Computed values

1. rhombohedral NiGeSb (No. 166): r2SCAN cell volume per atom 19.8 Å³ per atom
2. trigonal TiTeSe (No. 156): r²SCAN+D4 cell volume per atom 25.1 Å³ per atom